{"compound": "oxygen interstitial (O_i) in the vicinity of the monolayer WS2/a-HfO2 interface", "system": "0.1 Å into the monolayer WS2 from interface 1, bonded to 1 S at charge 0, bonded to 1 H + 1 Hf at charge -2", "method": "TASK", "remark": "one site in one model; one charge is only metastable; its depth differs with its charge; the same calculation in HSE06 missed its lab check", "transition level above valence band of monolayer WS2 (0/-1) [eV]": 1.99}